{"compound": "SnPb6GeI16", "system": "nanosheet", "method": "MACE-MPA-0 (machine-learned potential)", "energy of mixing from Pb3SnI8 and Pb3GeI8 as such sheets [meV/atom]": -0.193}